According to r2SCAN, an O atom (bonded to 2 In and 1 Zn; 3.10 Å from the defect) at interstitial H (charge +1; as a hydroxyl; nearest metals Zn at 2.6 Å, Zn at 2.6 Å, In at 2.8 Å, In at 2.9 Å and Ga at 3.2 Å) in low-density amorphous InGaZnO4 (5.24 g/cm³) (remark: not checked against measurements; a learned potential made the glass; without the cell's charged background, about 0.2 eV higher per unit of positive charge; with the core hole its sign may differ) has an O 1s BE shift (initial state only) vs. mean O BE of the defect-free film of -0.12 eV and a ΔE_B(O 1s, initial state) with respect to the same site in the defect-free cell of -0.06 eV.